| crystal | symmetry | case | functional | remark | result |
|---|---|---|---|---|---|
| ZnCdO2 | P4/mmm | - | rSCAN | - | electronic DOS in a window of about ±0.4 eV centered on the Fermi energy 0.023 states/eV per atom |
| AuAg9In2 | #123 | neutral Au antisite on the In site (Au_In), supercell of 24 atoms | vdW-DF | doubtful | electronic DOS in a window of about ±0.4 eV centered on the Fermi energy 0.285 states/eV per atom |
| TiNbAlC | #187 | - | PBEsol | - | electronic DOS in a window of about ±0.4 eV centered on the Fermi energy 0.345 states/eV per atom |
| Ag3Zn | Pm-3m | - | PBEsol | - | electronic DOS in a window of about ±0.4 eV centered on the Fermi energy 0.276 states/eV per atom |
| Ti6CN5 | #65 | - | r2SCAN | - | electronic DOS in a window of about ±0.4 eV centered on the Fermi energy 0.368 states/eV per atom |
| NbWS2Se2 | #6 | S-site P (P_S) (site 1 of 4), with 25% phosphorus | PBEsol | doubtful: the cells may differ in a second way, such as a distortion that only some of them made, so their differences needn't come from the stated change | electronic DOS in a window of about ±0.4 eV centered on the Fermi energy 0.492 states/eV per atom |
| WIrO4 | #65 | neutral interstitial H (H_i), supercell of 24 atoms | TPSS | - | electronic DOS in a window of about ±0.4 eV centered on the Fermi energy 0.264 states/eV per atom |
| BaAlSi | #187 | - | optB88-vdW | - | electronic DOS in a window of about ±0.4 eV centered on the Fermi energy 0.537 states/eV per atom |
| WTi3C4 | R-3m | Hf substituting for Ti (site 2 of 2), 1 in 12 | r2SCAN | - | electronic DOS in a window of about ±0.4 eV centered on the Fermi energy 0.255 states/eV per atom |
| Li2Fe2PAs | Cmm2 | neutral Fe-on-P antisite, under +1% of biaxial strain in the (110) plane, 24-atom cell | LDA | - | electronic DOS in a window of about ±0.4 eV centered on the Fermi energy 0.675 states/eV per atom; degree of spin polarisation around EF -9.99 %; total magnetic moment per cell 6.817 μ_B; maximum site-projected spin moment 2.507 μ_B |
| Co4Pt3Pd | #65 | Pt-site Ni (Ni_Pt) (next to 8 Co, 2 Pd and 2 Pt), with 16.7% nickel | LDA | - | electronic DOS in a window of about ±0.4 eV centered on the Fermi energy 1.269 states/eV per atom; degree of spin polarisation around EF -57.78 %; total magnetic moment per cell 17.26 μ_B; maximum site-projected spin moment 1.748 μ_B |
| HfZrC2 | R-3m | - | revPBE | - | electronic DOS in a window of about ±0.4 eV centered on the Fermi energy 0.151 states/eV per atom |
| ordered Hf0.5Zr0.5N | #166 | Zr-site Pb (Pb_Zr), 1/7 substitution | PBE | - | electronic DOS in a window of about ±0.4 eV centered on the Fermi energy 0.276 states/eV per atom |
| Ca2TiRuO6 | P4/mmm | - | PBEsol | - | electronic DOS in a window of about ±0.4 eV centered on the Fermi energy 0.334 states/eV per atom; degree of spin polarisation around EF -1.60 %; maximum site-projected spin moment 0.079 μ_B |
| W2NbMoGe2Si6 | #6 | - | optB88-vdW | - | electronic DOS in a window of about ±0.4 eV centered on the Fermi energy 0.251 states/eV per atom; mixing energy relative to WMoGeSi3 and WNbGeSi3 in the Pm structure 2.788 meV atom⁻¹ |
| TaSSe | #156 | Se-site As (As_Se) (site 4 of 4), with 6.25% arsenic | PBE+D3(BJ) | - | electronic DOS in a window of about ±0.4 eV centered on the Fermi energy 0.653 states/eV per atom |
| Co3PdGeSi3 | #146 | Co-site Al (Al_Co), with 8.33% aluminum | PBEsol | doubtful: the average over energy may be far from the value at the Fermi level itself, and can even change the other way | electronic DOS in a window of about ±0.4 eV centered on the Fermi energy 0.425 states/eV per atom |
| Hf2CH | #166 | C-site O (O_C), 1/7 substitution | PBE | - | electronic DOS in a window of about ±0.4 eV centered on the Fermi energy 0.430 states/eV per atom |
| ordered Ge0.5Si2Sn0.5C2 | #8 | neutral C vacancy (V_C) (site 1 of 4), supercell of 30 atoms | r2SCAN | - | electronic DOS in a window of about ±0.4 eV centered on the Fermi energy 0.179 states/eV per atom |
| A15 Nb3Sn | #223 | - | LDA (VWN) | - | electronic DOS in a window of about ±0.4 eV centered on the Fermi energy 1.200 states/eV per atom |
| CuCrBr4 | #10 | Br-site Se (Se_Br) (next to 1 Cr and 2 Cu), 1/16 substitution | vdW-DF-cx | - | electronic DOS in a window of about ±0.4 eV centered on the Fermi energy 0.534 states/eV per atom; degree of spin polarisation around EF 63.44 %; total magnetic moment per cell 11 μ_B; maximum site-projected spin moment 3.099 μ_B |
| ordered LiGaSi0.5Ge0.5 | #115 | neutral Ge antisite on the Ga site (Ge_Ga), supercell of 24 atoms | optB88-vdW | - | electronic DOS in a window of about ±0.4 eV centered on the Fermi energy 0.181 states/eV per atom |
| Hf6C5 | #12 | C-site Cl (Cl_C) (site 3 of 3), with 20% chlorine | r2SCAN | - | electronic DOS in a window of about ±0.4 eV centered on the Fermi energy 0.297 states/eV per atom |
| RuRh2Co3 | #156 | Co-site Ni (Ni_Co) (next to 9 Co and 3 Ru), with 8.33% nickel | PBE | - | electronic DOS in a window of about ±0.4 eV centered on the Fermi energy 1.204 states/eV per atom; degree of spin polarisation around EF -17.60 %; total magnetic moment per cell 20.05 μ_B; maximum site-projected spin moment 1.779 μ_B |
| AuCu3Sn4 | P-3m1 | Ge substituting for Sn (next to 3 Au and 3 Cu), 6.25% Ge | r2SCAN | - | electronic DOS in a window of about ±0.4 eV centered on the Fermi energy 0.298 states/eV per atom |
| Ta4C3Si | #194 | Si-site As (As_Si), with 16.7% arsenic | r2SCAN | - | electronic DOS in a window of about ±0.4 eV centered on the Fermi energy 0.329 states/eV per atom |
| TiCuAl4 | P4/nmm | Ta substituting for Ti, 1 in 4 | LDA | - | electronic DOS in a window of about ±0.4 eV centered on the Fermi energy 0.666 states/eV per atom |
| Ta3B4 | #71 | neutral B vacancy (V_B) (9-fold site), supercell of 35 atoms | r2SCAN | - | electronic DOS in a window of about ±0.4 eV centered on the Fermi energy 0.235 states/eV per atom |
| Ti3Se4 | P63/m | P substituting for Se (4-fold site), 1 in 16 | r2SCAN | - | electronic DOS in a window of about ±0.4 eV centered on the Fermi energy 0.598 states/eV per atom |
| AgAl | P-6m2 | under +0.8% of biaxial strain in the (0001) plane | PBEsol | doubtful | electronic DOS in a window of about ±0.4 eV centered on the Fermi energy 0.252 states/eV per atom |
| In2NAs | #156 | - | LAK | - | electronic DOS in a window of about ±0.4 eV centered on the Fermi energy 0.147 states/eV per atom |
| NbWSe2Te2 | #156 | - | PBEsol | doubtful | electronic DOS in a window of about ±0.4 eV centered on the Fermi energy 0.452 states/eV per atom |